DFT results

Crystal  Symmetry  System  Functional  Remark  Result
SrPd2As2  I4/mmm  on the lattice of SrCo2As2  r²SCAN  without LO-TO splitting  highest zone-center phonon frequency 208 cm-1
Mo2TiS3Se3  P3m1  on the lattice of Hf2TiS3Se3  DFT-LDA  -  calculated band gap 0.00 eV
In2Ga2AlAs5  Imm2  on the lattice of In2Ga2AlSb5  GGA-PBEsol  -  lowest optical phonon at the zone centre (negative if imaginary) 50.64 cm⁻¹
Ga2SeTe2  Imm2  -  GGA-PBEsol  doubtful  static dielectric constant 13.6